DFT results

tetragonal CaZr(AsO4)2 (space group I-4m2, No. 119)
functional: DFT-r2SCAN
mean on site force constant (Ca): 188 N/m
mean on site force constant (Zr): 287 N/m
mean on site force constant (As): 790 N/m
mean on site force constant (O): 272 N/m

Ba2As6O11 (space group P1)
functional: DFT-r2SCAN
strongest Raman line: 745 cm-1
strongest Raman line percent of area: 8
strongest Raman line efficiency: 87 ×10⁻⁹ per cm per sr
total Raman efficiency: 1100 ×10⁻⁹ per cm per sr
mean electronic permittivity: 3.65

trigonal BaPtTeO6 (space group P312, No. 149)
functional: DFT-r2SCAN
elastic constant (C11): 201 GPa
elastic constant (C12): 109 GPa
elastic constant (C13): 60.1 GPa
elastic constant (C33): 122 GPa
elastic constant (C44): 36.6 GPa
elastic constant (C15): -13.9 GPa

B-V2O5
functional: DFT-r2SCAN
mean longitudinal polar phonon: 82 meV